Computed values

| compound | space group | case | method | remark | result |
|---|---|---|---|---|---|
| BaHg₂ | P6/mmm | - | r²SCAN | - | D_calc 9.25 g/cm^3; decomposition energy (negative if stable) -49 meV per atom; atomization energy per atom 1.57 eV/atom; Fermi-level density of states 0.84 per eV per atom |
| cesium selenide | Fdd2 | - | r2SCAN, static, by perturbation theory | - | max. static d_eff (all polarizations parallel) 2.54 pm/V; powder-averaged static SHG coefficient 2.19 pm/V |
| CaPdH | P2₁3 | - | PBEsol | - | calculated band-gap energy 0.0 eV |
| NiAs-type PtSb | - | - | r²SCAN | - | phonon-limited resistivity at 300 K along the most conductive direction (r2SCAN) 17.15 μΩ-cm; maximum-to-minimum directional resistivity ratio from the r²SCAN functional 1.23; Ziman resistivity ρe-ph at T = 77 K (r²SCAN) 3.98 μΩ-cm; r2SCAN relative temperature coefficient of the electron-phonon resistivity, d(ln ρ)/dT, at 300 K 0.34 % per K; Drude momentum relaxation time at T = 300 K calculated with r²SCAN 6.3 fs; unscreened plasma frequency ωp from the r²SCAN functional 6.51 eV |
| Hf₃Tc₃ZnGe₂ | P6̄2m | - | isotropic Eliashberg theory in r2SCAN | - | isotropic Migdal–Eliashberg critical temperature 3.4 K |
| Hf3Hg2B4 | P-3m1 | - | r2SCAN+rVV10, from the optical spectrum | - | plasma frequency of the conduction electrons 3.66 eV |
| SrPdF₄ | I4/mcm | - | r²SCAN | - | fraction of the phonon thermal conductivity carried by interband tunneling at 300 K (r2SCAN BTE) 5 %; lattice thermal conductivity anisotropy ratio κ_max/κ_min at 300 K (BTE, r2SCAN) 1.30; lattice thermal conductivity along the least conductive direction at 300 K (BTE, r2SCAN) 4.87 W m-1 K-1; mean fractional phonon linewidth ⟨Γ/ω⟩ at T = 300 K from r²SCAN 2.9 %; phonon thermal conductivity κph in the direction where it is highest, from the Boltzmann equation with r2SCAN at 300 K 6.35 W m-1 K-1; κ-weighted median phonon MFP (r2SCAN, BTE, 300 K) 37.8 nm |
| PtGeS | P2₁3 | temperature: 300 | Boltzmann equation in PET-OMAD (on a structure that the potential relaxed and DFT didn't) | - | average κL at 300 K (MLIP, BTE) 26.20 W m-1 K-1; κph at 300 K along the most thermally conductive direction, from the BTE using a machine learning potential (MLP) 26.20 W m-1 K-1; phonon thermal conductivity κph in the direction where it is lowest, from the Boltzmann equation with an ML potential at 300 K 26.2 W m-1 K-1; max/min LTC anisotropy at 300 K (MLIP-BTE) 1.00; directionally averaged lattice thermal conductivity κL of the isotopically pure crystal at 300 K from the phonon BTE with an ML potential 27.10 W m-1 K-1; mean relative phonon linewidth at 300 K (BTE, machine-learning potential) 0.4 % |
| V₂Fe₄H | P4/mmm | - | r²SCAN | - | net magnetic moment μ 1.0 Bohr magnetons per atom |
| NaAgIn₄Pb | P4/mmm | - | r²SCAN | - | ΔHf -0.1 eV/atom |
| Y₇Ru₂Rh₄Cl₂ | I4/mmm | wavelength: 633, thickness: 10 | r2SCAN+rVV10 | - | minimum ħω_p over polarizations 0.26 eV; reflectance at 633 nm 43 %; −ε′/ε″ (633 nm) 0.10; color coordinate L* 69; red–green coordinate a* 1; b* (yellowness/blueness) 7 |
| GdGeSbO₆ | P312 | - | r²SCAN | the magnetic order is undecided | net magnetic moment μ 0.8 Bohr magnetons per atom |
| Ag₂HgSI₂ | Cmc2₁ | - | r2SCAN+D4, averaged at 300 K | - | avg. mh* 1.83 m0 |
| LiBrCl₂ | C2/m | - | r²SCAN | - | ion-clamped dielectric constant (r²SCAN) 4.09 |
| RbSbB₂O₆ | Cc | - | r²SCAN | - | phonon thermal conductivity κph in the direction where it is highest, from the Boltzmann equation with r2SCAN at 300 K 2.68 W m-1 K-1; κ-weighted median phonon MFP (r2SCAN, BTE, 300 K) 10.6 nm; mean κ_lat at 300 K with no phonon–isotope scattering (r2SCAN phonon BTE) 1.96 W m-1 K-1; proportion of heat-carrying phonon scattering due to four-phonon interactions in an r2SCAN BTE calculation at 300 K 30 % |
| Sn2SbTe2 | I4/mmm | - | r²SCAN | - | D_calc 6.46 g/cm^3; decomposition energy (negative if stable) 43 meV per atom; atomization energy per atom 2.89 eV/atom; Fermi-level density of states 0.07 per eV per atom |
| DySc(BO₃)₂ | C2 | - | r²SCAN | - | ΔHf -3.3 eV/atom |
| WTeO₆ | P312 | - | r²SCAN | - | ΔHf -1.6 eV/atom |
| copper antimony disulfide | Pnma | - | a calculation of effective masses (r2SCAN on HSE06+D3's structure, without spin-orbit coupling) | - | avg. mh* 2.19 m0; m*_DOS,e 1.72 m0; smallest principal value of the conduction-band effective mass tensor 0.38 m0; largest principal value of the conduction-band effective mass tensor 0.87 m0; energy of the next band above the CBM at the same k-point, relative to the CBM 0.00 eV; m*_DOS,h 2.45 m0 |
| Ba₂SrBr₆ | I4/mmm | - | r2SCAN+rVV10 | - | volume per atom 36 Å³ per atom |
| CsBiO2 | C2/c | - | G0W0 with spin-orbit coupling | - | calculated band-gap energy 4.0 eV |
| LiYPt2 | Fm-3m | - | r²SCAN | - | ΔHf -0.9 eV/atom |
| Ra₂Pd₂Tl | Immm | - | r²SCAN | - | D_calc 9.49 g/cm^3; atomization energy per atom 3.09 eV/atom; Fermi-level density of states 0.662 per eV per atom |
| Li₄ScF₇ | F4̄3m | - | HSE06 | - | calculated band-gap energy 9.6 eV |
| lithium niobite | P6₃/mmc | - | r²SCAN | - | m*_DOS,e 5.50 m0; smallest principal value of the conduction-band effective mass tensor 2.08 m0; largest principal value of the conduction-band effective mass tensor 6.88 m0; energy of the next band above the CBM at the same k-point, relative to the CBM 0.00 eV; m*_DOS,h 0.81 m0; lowest hole effective mass in any crystal direction 0.54 m0 |
| LaNiF₆ | P1̄ | - | r2SCAN+U | - | calculated minimum direct energy gap 1.50 eV |
| BaMo2N4 | I-4 | - | r2SCAN, for the best-conducting or the mean polarisation | above a zero of ε1 at 1.90 eV that is too damped to count | lowest plasmon excitation energy (polarization-averaged or polarized along the best-conducting direction) 11.91 eV |
| Zr₆RuBi₂ | P6̄2m | - | r²SCAN | - | net magnetic moment μ 0.0 Bohr magnetons per atom |
| LuMn₃B₂ | P6/mmm | - | r²SCAN | - | volume per atom 12 Å³ per atom |
| Rb₄HgC₁₆ | P3̄m1 | - | r²SCAN | - | transparency bandwidth above the lowest plasmon energy 0.13 eV; width of the hyperbolic energy window 0.16 eV; CIE 1976 a,b chroma 38; color coordinate L* 52; red–green coordinate a* 28; b* (yellowness/blueness) 26 |
| LiP₂ | C2/m | temperature: 300 | Boltzmann equation in PET-MAD, on a structure that the potential relaxed and DFT didn't | - | average κL at 300 K (MLIP, BTE) 6.15 W m-1 K-1; κph at 300 K along the most thermally conductive direction, from the BTE using a machine learning potential (MLP) 11.15 W m-1 K-1; phonon thermal conductivity κph in the direction where it is lowest, from the Boltzmann equation with an ML potential at 300 K 3.21 W m-1 K-1; max/min LTC anisotropy at 300 K (MLIP-BTE) 3.48; directionally averaged lattice thermal conductivity κL of the isotopically pure crystal at 300 K from the phonon BTE with an ML potential 6.18 W m-1 K-1; mean relative phonon linewidth at 300 K (BTE, machine-learning potential) 3.2 % |
| ScSnO(BO3) | Pnma | - | r2SCAN+rVV10 | - | ΔHf -2.7 eV/atom |